Calculations on the reaction Rh(Me-amd)(CO)2* → Rh(CO)2* + Me-amd* on Rh(111) precovered with 10.2 H per nm² (1.57 nm² cell, Me-amd: N,N'-dimethylacetamidinate) with harmonic transition-state theory on r2SCAN+rVV10//rev-vdW-DF2 (remark: the same calculation in rev-vdW-DF2 missed its lab check on clean surfaces' barriers; the barrier may be far too high, as the path may not begin at the reactant's lowest pose; DFT didn't follow the whole path; the slab's lower magnetic state isn't used; may be too fast, as any rise to the separated fragments isn't counted) yield a log10 of the reactive sticking coefficient at 300 °C, neglecting site blocking by the layer of 0.0.
With RPBE//rev-vdW-DF2, we obtain for CO-precovered (7.8 nm⁻²), Si-terminated NiSi2(111) with adsorbed Si3H8 (1.15 nm² cell) (remark: the same calculation in rev-vdW-DF2 missed its lab check on clean surfaces; the surface itself rearranges; the layer rearranges into a lower form than its reference; an adsorbed state may be short-lived; the layer has a lower arrangement that the search missed; the layer is metastable) a ΔE_ads (negative for stable adsorption) of 0.39 eV and an E_ads − E_ads(clean surface), positive if weaker of 0.10 eV.
Calculations on the reaction O-H* + Cu(acac)2 → O-Cu(acac)* + Hacac (first ligand exchange) on hydroxylated m-HfO2(-111), OH_t = 2.3 nm⁻² and OH_br = 2.3 nm⁻² (t = terminal, br = bridging) (1.31 nm² cell) with r2SCAN+rVV10 (remark: this method missed its lab check on barriers; a higher saddle may lie on the way; a lower path may exist; crowded by its periodic images) yield a transition-state energy relative to the adsorbed state of 1.21 eV, a transition-state energy relative to the separated reactants of -1.25 eV and a reverse activation energy from the adsorbed products of 0.12 eV.
Calculations on the protonolysis reaction MoO2(OH)Br(g) + H2O(g) → MoO2(OH)2(g) + HBr(g) with transition-state theory with Eckart tunneling on r2SCAN-D4//ωB97X-D3(BJ) (remark: the same calculation in ωB97M-V missed its lab check on rates) yield a log10(k∞/cm³ molecule⁻¹ s⁻¹) at 100 °C of -18.7, a log10(k∞/cm³ molecule⁻¹ s⁻¹) at 200 °C of -17.7, a log10(k∞/cm³ molecule⁻¹ s⁻¹) at 300 °C of -16.9 and a log10(k∞/cm³ molecule⁻¹ s⁻¹) at 400 °C of -16.4.